- clean Ru(0001) surface, reaction Ru(dmbd)(CO)3 → Ru(dmbd)(CO)2* + CO* (Ru(dmbd)(CO)3 = tricarbonyl(2,3-dimethylbutadiene)ruthenium) at a full inhibitor layer of aniline (bound by aniline → C6H6N* + ½ H2; 1.9 per nm²), 10 Pa gas pressure, 1.57 nm² cell: transition-state theory on rev-vdW-DF2//r2SCAN+rVV10 (remark: not checked against measurements; from a constrained structure, not a true saddle; the rate leaves out the wait in a deeper state, so may be far too fast; the top may be a constrained point on the way into the layer; with estimated vibrations) common logarithm of the net per-site reaction rate in s⁻¹ at 150 °C, competition from other reactions ignored -0.9, common logarithm of the net per-site reaction rate in s⁻¹ at 250 °C, competition from other reactions ignored -1.2, common logarithm of the net per-site reaction rate in s⁻¹ at 350 °C, competition from other reactions ignored -1.4
- amorphous SiO$_{2}$ with 4.1×10¹⁴ OH/cm², reaction O-H* + RuO4 → O-RuO3(OH)* at a full inhibitor layer of butylphosphonic acid (bound by BuPO3H2 + OH* → PC4H10O3* + H2O; 3.4 per nm²), 10 Pa gas pressure, 1.45 nm² cell: transition-state theory on optB88-vdW//r2SCAN+rVV10 (remark: not checked against measurements; one patch of a glass that a learned potential made; the product can fall back, so it assumes a further step that takes 1 s; the slab has a lower form; with estimated vibrations) common logarithm of the net per-site reaction rate in s⁻¹ at 150 °C, competition from other reactions ignored -29.5, common logarithm of the net per-site reaction rate in s⁻¹ at 250 °C, competition from other reactions ignored -26.2, common logarithm of the net per-site reaction rate in s⁻¹ at 350 °C, competition from other reactions ignored -23.9
- amorphous TiO$_{2}$ with 4.1×10¹⁴ OH/cm², reaction pyridine → C5H5N(H)* (in which the surface's O-H bond parts, with what it took from the surface in brackets), 10 Pa gas pressure, 1.46 nm² cell: transition-state theory on optB88-vdW//r2SCAN+rVV10 (remark: r2SCAN+rVV10 missed its lab check on sticking probabilities; no saddle was found; one patch of a glass that a learned potential made; the product can fall back, so it assumes a further step that takes 1 s) common logarithm of the net per-site reaction rate in s⁻¹ at 150 °C, competition from other reactions ignored 4.3, common logarithm of the net per-site reaction rate in s⁻¹ at 250 °C, competition from other reactions ignored 1.5, common logarithm of the net per-site reaction rate in s⁻¹ at 350 °C, competition from other reactions ignored -0.8, common logarithm of the net per-site reaction rate in s⁻¹ at 450 °C, competition from other reactions ignored -2.4
- Cu$_{2}$O(100) with 5.6 bridging OH per 100 Å² (model for the native oxide on copper), reaction O-[C6H11]* + HfCl4 → O-HfCl3* + [C6H11]Cl at a full inhibitor layer of 3-hexyne (bound by hexyne + H* → C6H11*; 2.8 per nm²), less one molecule per cell,, 10 Pa gas pressure, 1.43 nm² cell: transition-state theory on optB88-vdW//r2SCAN+rVV10 (remark: not checked against measurements; a higher saddle may lie on the way; a surface atom is drawn up, over an unknown barrier; an unconfirmed saddle; other bonds change too; with estimated vibrations) common logarithm of the net per-site reaction rate in s⁻¹ at 150 °C, competition from other reactions ignored -26.7, common logarithm of the net per-site reaction rate in s⁻¹ at 250 °C, competition from other reactions ignored -20.4, common logarithm of the net per-site reaction rate in s⁻¹ at 350 °C, competition from other reactions ignored -17.1
- bare W(110), reaction Mo(CO)6 → Mo(CO)5* + CO* at a full inhibitor layer of 2,2,6,6-tetramethyl-3,5-heptanedione (enol) (bound by Hthd → C11H19O2* + ½ H2; 1.3 per nm²), 1.48 nm² cell, gas at 10 Pa: transition-state theory on optB88-vdW//r2SCAN+rVV10 (remark: not checked against measurements; from a constrained structure, not a true saddle; its electronic state is in doubt; the rate leaves out the wait in a deeper state, so may be far too fast; the top may be a constrained point on the way into the layer; with estimated vibrations) common logarithm of the net per-site reaction rate in s⁻¹ at 150 °C, competition from other reactions ignored -10.7, common logarithm of the net per-site reaction rate in s⁻¹ at 250 °C, competition from other reactions ignored -9.1, common logarithm of the net per-site reaction rate in s⁻¹ at 350 °C, competition from other reactions ignored -8.0
- bare TiN(100), reaction Ru(EtCp)2 → C14H17Ru* + H* (by C-H scission, on the surface's metal atoms; Ru(EtCp)2 = bis(ethylcyclopentadienyl)ruthenium) at a full inhibitor layer of butylphosphonic acid (bound by BuPO3H2 → PC4H10O3* + ½ H2; 5.6 per nm²), 1.78 nm² cell, gas at 10 Pa: transition-state theory on optB88-vdW//r2SCAN+rVV10 (remark: not checked against measurements; a surface atom is drawn up, over an unknown barrier; from a constrained structure, not a true saddle; its electronic state is in doubt; the final products' energy is unknown; with estimated vibrations) common logarithm of the net per-site reaction rate in s⁻¹ at 150 °C, competition from other reactions ignored -110.2, common logarithm of the net per-site reaction rate in s⁻¹ at 250 °C, competition from other reactions ignored -89.3, common logarithm of the net per-site reaction rate in s⁻¹ at 350 °C, competition from other reactions ignored -75.1
- a-Si$_{3}$N$_{4}$ surface bearing 4.3 NH$_{2}$ groups and 4.3 NH groups per nm², reaction N-H* + PH2(tBu) → N-PH(tBu)* + H2 (PH2(tBu) = (tert-butyl)phosphine), 10 Pa gas pressure, 1.16 nm² cell: transition-state theory on ωB97M-V//r2SCAN+rVV10 (remark: r2SCAN+rVV10 missed its lab check on sticking probabilities; its edge-sharing tetrahedra may be unusually reactive; one patch of a glass that a learned potential made; the slab has a lower form; with estimated vibrations) common logarithm of the net per-site reaction rate in s⁻¹ at 150 °C, competition from other reactions ignored -23.2, common logarithm of the net per-site reaction rate in s⁻¹ at 250 °C, competition from other reactions ignored -19.0, common logarithm of the net per-site reaction rate in s⁻¹ at 350 °C, competition from other reactions ignored -16.2, common logarithm of the net per-site reaction rate in s⁻¹ at 450 °C, competition from other reactions ignored -14.1
- AlN(0001), with NH2 on three in four of the top Al atoms and NH3 on the rest, reaction N-H* + Mo(NtBu)2(NMe2)2 → N-Mo(NtBu)2(NMe2)* + HNMe2 (Mo(NtBu)2(NMe2)2 = bis(tert-butylimido)bis(dimethylamido)molybdenum), 1.00 nm² cell, gas at 10 Pa: transition-state theory on ωB97M-V//r2SCAN+rVV10 (remark: r2SCAN+rVV10 missed its lab check on sticking probabilities; a lower path may exist; crowded by its periodic images; the polar slab has an unscreened field) common logarithm of the net per-site reaction rate in s⁻¹ at 150 °C, competition from other reactions ignored -8.3, common logarithm of the net per-site reaction rate in s⁻¹ at 250 °C, competition from other reactions ignored -7.9, common logarithm of the net per-site reaction rate in s⁻¹ at 350 °C, competition from other reactions ignored -7.6, common logarithm of the net per-site reaction rate in s⁻¹ at 450 °C, competition from other reactions ignored -7.4